Simulation summary

With ωB97X-D3(BJ), we obtain for gaseous MoOF2⁻ (doublet, anion of: difluorooxomolybdenum) a zero point energy (ZPE) of 0.167 eV.
With ωB97X-D3(BJ), we obtain for gaseous Mo(OMe) (name: methoxomolybdenum) a zero point energy (ZPE) of 1.111 eV, a smallest harmonic wavenumber of 66 cm-1 and an ω_max (harmonic) of 3085 cm-1.
With ωB97X-D3(BJ), we obtain for gaseous HfCp2(OH)2⁺ (doublet, cation of: bis(cyclopentadienyl)dihydroxohafnium) a zero point energy (ZPE) of 5.271 eV.
With ωB97X-D3(BJ), we obtain for gaseous MeNH2⁺ (doublet, cation of: methylamine) a zero point energy (ZPE) of 1.682 eV, a smallest harmonic wavenumber of 71 cm-1 and an ω_max (harmonic) of 3580 cm-1.
With ωB97X-D3(BJ), we obtain for gaseous Sn(nBu)Cl3⁺ (doublet, cation of: butyltrichlorotin) a zero point energy (ZPE) of 3.389 eV.
With ωB97X-D3(BJ), we obtain for gaseous InCl(AsH3)⁺ (doublet, cation of: (arsine)chloroindium) a zero point energy (ZPE) of 0.701 eV, a smallest harmonic wavenumber of 52 cm-1 and an ω_max (harmonic) of 2388 cm-1.
Calculations on gaseous OsO2F (name: fluorodioxoosmium) with ωB97X-D3(BJ) yield a zero point energy (ZPE) of 0.217 eV.
With ωB97X-D3(BJ), we obtain for gaseous InMe(OAc)⁺ (singlet, cation of: (acetato)(methyl)indium) a zero point energy (ZPE) of 2.397 eV.
Calculations on gaseous Mo(NtBu)2Me2⁻ (doublet, anion of: bis(tert-butylimido)dimethylmolybdenum) with ωB97X-D3(BJ) yield a zero point energy (ZPE) of 8.774 eV.
Calculations on gaseous ZnEt(SiMe3)⁻ (doublet, anion of: ethyl(trimethylsilyl)zinc) with ωB97X-D3(BJ) (remark: the ion is at best metastable) yield a zero point energy (ZPE) of 4.739 eV.
With ωB97X-D3(BJ), we obtain for gaseous MnMe(CO)2⁺ (sextet, cation of: dicarbonyl(methyl)manganese) a zero point energy (ZPE) of 1.316 eV.
Calculations on gaseous Ru(acac)2(CO)⁺ (doublet, cation of: bis(acetylacetonato)(carbonyl)ruthenium) with ωB97X-D3(BJ) yield a zero point energy (ZPE) of 6.460 eV.
Calculations on gaseous CBr3I⁻ (doublet, anion of: tribromoiodomethane) with ωB97X-D3(BJ) yield a zero point energy (ZPE) of 0.155 eV, a smallest harmonic wavenumber of 55 cm-1 and an ω_max (harmonic) of 689 cm-1.
Calculations on gaseous TiCl2(NEtMe) (name: dichloro(ethylmethylamido)titanium) with ωB97X-D3(BJ) yield a zero point energy (ZPE) of 3.092 eV.
With ωB97X-D3(BJ), we obtain for gaseous ZrMe2⁺ (doublet, cation of: dimethylzirconium) a zero point energy (ZPE) of 1.822 eV.
Calculations on gaseous FeCl2(CO)⁻ (quartet, anion of: carbonyldichloroiron) with ωB97X-D3(BJ) yield a zero point energy (ZPE) of 0.253 eV, a smallest harmonic wavenumber of 52 cm-1 and an ω_max (harmonic) of 2017 cm-1.
With ωB97X-D3(BJ), we obtain for gaseous ZnEt(NH2)⁺ (doublet, cation of: amido(ethyl)zinc) a zero point energy (ZPE) of 2.422 eV.
Calculations on gaseous AsHCl2⁻ (doublet, anion of: dichloroarsine) with ωB97X-D3(BJ) yield a zero point energy (ZPE) of 0.233 eV.
With ωB97X-D3(BJ), we obtain for gaseous Ru(acac)2(CO)2 (name: bis(acetylacetonato)dicarbonylruthenium) a zero point energy (ZPE) of 6.710 eV.
Calculations on gaseous WF5(OSiMe3)⁻ (doublet, anion of: pentafluoro(trimethylsiloxo)tungsten) with ωB97X-D3(BJ) yield a zero point energy (ZPE) of 3.439 eV.
Calculations on gaseous Mo(CO)2(PF3)⁺ (doublet, cation of: dicarbonyl(trifluorophosphine)molybdenum) with ωB97X-D3(BJ) yield a zero point energy (ZPE) of 0.750 eV.
With ωB97X-D3(BJ), we obtain for gaseous SiCl3(NH2)⁺ (doublet, cation of: aminotrichlorosilane) a zero point energy (ZPE) of 0.841 eV, a smallest harmonic wavenumber of 124 cm-1 and an ω_max (harmonic) of 3542 cm-1.
With ωB97X-D3(BJ), we obtain for gaseous RuCpMe (name: (cyclopentadienyl)(methyl)ruthenium) a zero point energy (ZPE) of 3.257 eV.
With ωB97X-D3(BJ), we obtain for gaseous SeMe (name: methylselenium) a zero point energy (ZPE) of 0.967 eV, a smallest harmonic wavenumber of 528 cm-1 and an ω_max (harmonic) of 3172 cm-1.
Calculations on gaseous SiHF2Cl⁺ (doublet, cation of: chlorodifluorosilane) with ωB97X-D3(BJ) yield a zero point energy (ZPE) of 0.430 eV, a smallest harmonic wavenumber of 85 cm-1 and an ω_max (harmonic) of 2416 cm-1.
With ωB97X-D3(BJ), we obtain for gaseous AlH2Et (name: ethyldihydridoaluminium) a zero point energy (ZPE) of 2.113 eV.
With ωB97X-D3(BJ), we obtain for gaseous CuCp(C2H4) (name: (cyclopentadienyl)(ethylene)copper) a zero point energy (ZPE) of 3.746 eV.
Calculations on gaseous PCl2(SH)⁺ (doublet, cation of: dichloro(sulfanyl)phosphine) with ωB97X-D3(BJ) yield a zero point energy (ZPE) of 0.388 eV, a smallest harmonic wavenumber of 170 cm-1 and an ω_max (harmonic) of 2698 cm-1.
Calculations on gaseous IrCl(PF3) (name: chloro(trifluorophosphine)iridium) with ωB97X-D3(BJ) yield a zero point energy (ZPE) of 0.318 eV and an ω_max (harmonic) of 930 cm-1.
With ωB97X-D3(BJ), we obtain for gaseous TeI4 (name: tellurium tetraiodide) a zero point energy (ZPE) of 0.070 eV, a smallest harmonic wavenumber of 38 cm-1 and an ω_max (harmonic) of 238 cm-1.
Calculations on gaseous TiEtCl2⁺ (singlet, cation of: dichloro(ethyl)titanium) with ωB97X-D3(BJ) yield a zero point energy (ZPE) of 1.818 eV.
With ωB97X-D3(BJ), we obtain for gaseous VO(OMe)2⁻ (triplet, anion of: dimethoxooxovanadium) a zero point energy (ZPE) of 2.276 eV.